transition-state theory on optB88-vdW//r2SCAN+rVV10 run on SiOCH model surface of methylated a-SiO₂ (2.8 Si-CH₃/nm², 1.4 OH/nm²), reaction O-H* + SiMe2(nBu)(NMe2) → O-SiMe2(nBu)* + HNMe2 (SiMe2(nBu)(NMe2) = butyl(dimethylamino)dimethylsilane), 1.45 nm² slab cell, gas phase at 10 Pa (remark: not checked against measurements; one patch of a glass that a learned potential made; the slab may have a lower form) finished: log10 of the rate coefficient for desorption of the gaseous product in s⁻¹ at 250 °C = 13.0
transition-state theory on rev-vdW-DF2//r2SCAN+rVV10 run on amorphous Si₃N₄ surface with 4.3 NH₂ nm⁻² and 4.3 NH nm⁻², reaction N-H* + SiH3Me → N-SiH2Me* + H2 (SiH3Me = methylsilane), 1.16 nm² slab cell, gas phase at 10 Pa (remark: not checked against measurements; its edge-sharing tetrahedra may be unusually reactive; one patch of a glass that a learned potential made; the slab has a lower form) finished: log10 of the rate coefficient for desorption of the gaseous product in s⁻¹ at 250 °C = 12.7